- Rh (space group Fm-3m), cleavage through a sheet of interstitial H in the (111) plane, 15.99 H per nm² or 1 per primitive cell of the plane, neutral cell, cut between atomic planes 2.19 Å apart: RPBE on rescaled r²SCAN geometries change in the relaxed work of separation per H atom (its segregation energy from the crystal to the new surface, negative if it embrittles) -0.69 eV, relative change in the relaxed work of separation (from the pure crystal's) -47.0 %
- moly disilicide (space group I4/mmm), (001) cleavage through a layer of interstitial H, C11b, H areal density 2.44 atoms/nm², i.e. 1 per 4 primitive cells of the cleavage plane, no net charge, cleavage between layers separated by 1.33 Å, symmetric Si termination: r²SCAN (remark: not checked against measurements) change in the relaxed work of separation per H atom (its segregation energy from the crystal to the new surface, negative if it embrittles) -1.89 eV, relative change in the relaxed work of separation (from the pure crystal's) -15.0 %, relaxed work of separation (both faces together) 4.19 J/m²
- iridium (space group Fm-3m), (100) cleavage through a layer of interstitial H, Γ_H = 13.54 nm⁻² (1 per primitive 2D cell), cell charge q = 0, cleaved between atomic planes spaced by 1.92 Å: r²SCAN change in the relaxed work of separation per H atom (its segregation energy from the crystal to the new surface, negative if it embrittles) -1.89 eV, relative change in the relaxed work of separation (from the pure crystal's) -64.1 %
- Cu (space group Fm-3m), cleavage through a sheet of interstitial H in the (111) plane, 2.01 H per nm² or 1 per 9 primitive cells of the plane, neutral cell, cut between atomic planes 2.06 Å apart: RPBE on rescaled r²SCAN geometries change in the relaxed work of separation per H atom (its segregation energy from the crystal to the new surface, negative if it embrittles) -0.64 eV, relative change in the relaxed work of separation (from the pure crystal's) -8.7 %